Simulation summary

Crystal & System & Method & Remark & ¹¹⁹Sn isotropic hyperfine parameter [MHz] & Anisotropic part (A∥ − a)/2 of the ¹¹⁹Sn hyperfine interaction [MHz] \\
\hline
rutile stannic oxide & niobium–indium complex (Nb$_{Sn}$–In$_{Sn}$), charge +1, spin 1/2, about Cs symmetry, nucleus: Sn with 6 O at 2.05 to 2.08 Å, 4.77 Å from the atom with the most spin, mean of 2 alike & r2SCAN on HSE06 geometries & the isotropic part lacks core polarization & 28.7 & -0.41 \\